Calculated properties

[r²SCAN] tetragonal BiIn2Ti5 (I4/mmm): calculated energy gap = 0.00 eV